{"compound": "Au1 In1 Sn1", "system": "(110)-oriented film, about 9 Å thick, with bismuth in place of the outermost indium", "method": "DFT (PBE)", "mean nearest-neighbour distance [Å]": 2.908, "vertical distance between the top and bottom atoms [Å]": 7.306, "nearest-neighbour separation between a substitutional atom and the host film [Å]": 2.928}
{"compound": "Ti1 W1(0 1 0) surface", "space_group": "Cmmm", "system": "thickness t = 9.0 Å", "method": "DFT (PBEsol)", "mean nearest-neighbour distance [Å]": 2.658, "z_max − z_min of the slab's atomic positions [Å]": 6.767, "separation of the closest pair of atoms [Å]": 2.603}
{"compound": "alpha-Ti(11-20) surface", "system": "thickness t = 7.3 Å", "method": "DFT (PBE)", "mean nearest-neighbour distance [Å]": 2.750, "z_max − z_min of the slab's atomic positions [Å]": 5.638, "separation of the closest pair of atoms [Å]": 2.732}
{"compound": "rock-salt YN", "space_group": "Fm-3m", "system": "(001) surface, 17.2 Å film", "method": "r2SCAN meta-GGA", "mean nearest-neighbour distance [Å]": 2.393, "z_max − z_min of the slab's atomic positions [Å]": 14.57, "separation of the closest pair of atoms [Å]": 2.343}
{"compound": "ordered HgS0.6Te0.4(11-20) surface", "space_group": "R3m", "system": "thickness t = 4.4 Å", "method": "r2SCAN meta-GGA", "mean nearest-neighbour distance [Å]": 2.520, "z_max − z_min of the slab's atomic positions [Å]": 3.114, "separation of the closest pair of atoms [Å]": 2.452}
{"compound": "Co1 Si2 Ti1 Zr1(1 0 0) surface", "space_group": "I-4m2", "system": "thickness t = 5.6 Å", "method": "DFT (PBEsol)", "mean nearest-neighbour distance [Å]": 2.435, "z_max − z_min of the slab's atomic positions [Å]": 4.463, "separation of the closest pair of atoms [Å]": 2.255}
{"compound": "ordered NiGe0.5Si0.5", "system": "(010)-oriented film, approximately 12 Å thick, indexed in the ordered unit cell, with Sn on the outermost Ge sites", "method": "DFT (PBE)", "mean nearest-neighbour distance [Å]": 2.322, "vertical distance between the top and bottom atoms [Å]": 10.34, "nearest-neighbour separation between a substitutional atom and the host film [Å]": 2.616}
{"compound": "fluorite-type NiSi2(1 1 1) surface", "system": "thickness t = 6.2 Å", "method": "DFT (PBEsol)", "mean nearest-neighbour distance [Å]": 2.305, "z_max − z_min of the slab's atomic positions [Å]": 4.388, "separation of the closest pair of atoms [Å]": 2.303}
{"compound": "Pb2 W1(0001) surface", "space_group": "P6222", "system": "thickness t = 5.0 Å", "method": "DFT (PBEsol)", "mean nearest-neighbour distance [Å]": 2.793, "z_max − z_min of the slab's atomic positions [Å]": 3.222, "separation of the closest pair of atoms [Å]": 2.793}
{"compound": "Bi1 I6 Sb1", "system": "2D sheet", "method": "DFT (PBE)", "mean nearest-neighbour distance [Å]": 3.067, "vertical distance between the top and bottom atoms [Å]": 3.609, "lattice parameter a [Å]": 7.747, "average distance between Bi and its 6 nearest neighbours [Å]": 3.118, "average distance between Sb and its 6 nearest neighbours [Å]": 3.060}
{"compound": "MgZn5O6", "space_group": "P31m", "system": "(10-10) surface, 9.7 Å film", "method": "DFT (PBEsol)", "mean nearest-neighbour distance [Å]": 1.923, "z_max − z_min of the slab's atomic positions [Å]": 8.160, "separation of the closest pair of atoms [Å]": 1.857}
{"compound": "HfZrS4", "space_group": "C2/m", "system": "sheet, 1 layer", "method": "PBE+D3(BJ)", "mean nearest-neighbour distance [Å]": 2.548, "vertical distance between the top and bottom atoms [Å]": 2.918, "lattice parameter a [Å]": 3.632, "unit-cell edge length b [Å]": 6.286}
{"compound": "Br4 In2 Nb1 P4 Ta1", "system": "2D sheet", "method": "DFT (PBE)", "mean nearest-neighbour distance [Å]": 2.545, "vertical distance between the top and bottom atoms [Å]": 3.175, "lattice parameter a [Å]": 7.466, "unit-cell edge length b [Å]": 13.78, "average distance between Nb and its 3 nearest neighbours [Å]": 2.398, "average distance between Ta and its 3 nearest neighbours [Å]": 2.411}
{"compound": "As1 Cr1", "system": "(010)-oriented film, about 7 Å thick, with phosphorus in place of the outermost arsenic", "method": "DFT (PBE)", "mean nearest-neighbour distance [Å]": 2.384, "vertical distance between the top and bottom atoms [Å]": 5.351, "nearest-neighbour separation between a substitutional atom and the host film [Å]": 2.357}
{"compound": "In2 N3 Y1(0 0 1) surface", "space_group": "Immm", "system": "thickness t = 10.0 Å", "method": "DFT (PBE)", "mean nearest-neighbour distance [Å]": 2.269, "z_max − z_min of the slab's atomic positions [Å]": 8.233, "separation of the closest pair of atoms [Å]": 2.244}
{"compound": "N1 W1(10-10) surface", "space_group": "P63mc", "system": "thickness t = 7.5 Å", "method": "DFT (PBEsol)", "mean nearest-neighbour distance [Å]": 1.972, "z_max − z_min of the slab's atomic positions [Å]": 5.926, "separation of the closest pair of atoms [Å]": 1.917}
{"compound": "Na3As-type Na3Sb(0001) surface", "system": "thickness t = 14.2 Å", "method": "DFT (PBEsol)", "mean nearest-neighbour distance [Å]": 3.092, "z_max − z_min of the slab's atomic positions [Å]": 12.40, "separation of the closest pair of atoms [Å]": 3.064}
{"compound": "C4 K1 Y1(0 1 0) surface", "space_group": "C2/m", "system": "thickness t = 7.7 Å", "method": "DFT (PBE)", "mean nearest-neighbour distance [Å]": 1.745, "z_max − z_min of the slab's atomic positions [Å]": 6.396, "separation of the closest pair of atoms [Å]": 1.262}
{"compound": "C1 N2 Ti3(0 1 0) surface", "space_group": "Immm", "system": "thickness t = 8.5 Å", "method": "DFT (PBEsol)", "mean nearest-neighbour distance [Å]": 2.037, "z_max − z_min of the slab's atomic positions [Å]": 6.466, "separation of the closest pair of atoms [Å]": 1.960}
{"compound": "Hf1 Pd2(1 1 0) surface", "space_group": "I4/mmm", "system": "thickness t = 9.7 Å", "method": "DFT (PBE)", "mean nearest-neighbour distance [Å]": 2.728, "z_max − z_min of the slab's atomic positions [Å]": 7.142, "separation of the closest pair of atoms [Å]": 2.706}
{"compound": "Hf1 Ru2 Sb2 Zr1(11-20) surface", "space_group": "R3m", "system": "thickness t = 4.4 Å", "method": "DFT (PBEsol)", "mean nearest-neighbour distance [Å]": 2.483, "z_max − z_min of the slab's atomic positions [Å]": 2.518, "separation of the closest pair of atoms [Å]": 2.371}
{"compound": "Nb1 O4 W1(0 1 0) surface", "space_group": "Cmmm", "system": "thickness t = 14.1 Å", "method": "DFT (PBEsol)", "mean nearest-neighbour distance [Å]": 1.959, "z_max − z_min of the slab's atomic positions [Å]": 13.69, "separation of the closest pair of atoms [Å]": 1.867}
{"compound": "Cd3SSe2", "space_group": "I-4m2", "system": "(100) surface, 6.5 Å film", "method": "r2SCAN meta-GGA", "mean nearest-neighbour distance [Å]": 2.558, "z_max − z_min of the slab's atomic positions [Å]": 4.689, "separation of the closest pair of atoms [Å]": 2.485}
{"compound": "Al1 O4 Ta1(0 1 0) surface", "space_group": "C2/c", "system": "thickness t = 5.0 Å", "method": "DFT (PBEsol)", "mean nearest-neighbour distance [Å]": 1.837, "z_max − z_min of the slab's atomic positions [Å]": 4.229, "separation of the closest pair of atoms [Å]": 1.752}